ordered AlP₀.₅As₀.₅ [C2/m], neutral V_Al (next to 2 Al, 2 As and 4 P), 32 atoms per supercell, pure elements as reference
functional: PET-OMAD-S (machine-learned potential)
formation energy: 1.83 eV

HfZrTa2Se8, neutral Se vacancy (next to 2 Hf and 1 Ta) in a sheet, 36-atom cell, from the pure elements
functional: PBEsol
formation energy: 2.53 eV

Sc₆Sb₅Se [C2/m], neutral V_Sc (site 1 of 2), 36 atoms per supercell, pure elements as reference
functional: r2SCAN
remark: doubtful
formation energy: 2.97 eV

Ag4CuIn [P3m1], neutral In vacancy, 24-atom cell, from the pure elements
functional: PBEsol
remark: doubtful
formation energy: -0.40 eV

Sb2SeTe2 [Pnma], neutral Sb vacancy (2-fold site), 40-atom cell, from the pure elements
functional: r2SCAN
remark: doubtful: it includes the strain energy of another functional's geometry
formation energy: 1.61 eV

InAlAsSb [Cm], neutral As vacancy (site 3 of 4), 32-atom cell, from the pure elements
functional: BEEF-vdW
remark: doubtful: it includes the strain energy of another functional's geometry
formation energy: 2.38 eV

Y₃Pt₄Ge₄ [C2/m], neutral V_Ge (3-fold site), 33 atoms per supercell, pure elements as reference
functional: r²SCAN+D3(BJ)-ATM
remark: doubtful: it includes the strain energy of another functional's geometry
formation energy: 2.36 eV

Hf4ZnC2Sb [P-6m2], neutral Hf vacancy (site 1 of 2), 32-atom cell, from the pure elements
functional: SG4
remark: doubtful: it includes the strain energy of another functional's geometry
formation energy: 4.17 eV

NbCo₆Al₅ [Cmmm], neutral Nb_Al (site 3 of 3), 36 atoms per supercell, pure elements as reference
functional: PBEsol
formation energy: 0.94 eV

Mg₃Ga₂Si₃N₈ [P-4], neutral Mg_Ga (site 2 of 2), 32 atoms per supercell, pure elements as reference
functional: optPBE-vdW
remark: doubtful: it includes the strain energy of another functional's geometry
formation energy: 0.20 eV

ScMnFeB2 [I-4m2], neutral Mn-on-Sc antisite, 25-atom cell, from the pure elements
functional: PBEsol
formation energy: 2.16 eV

LaGe₃ [R-3m], neutral V_La (site 2 of 2), 48-atom simulation cell, Ge-rich chemical potentials
functional: WC
remark: doubtful: it includes the strain energy of another functional's geometry
formation energy: 0.86 eV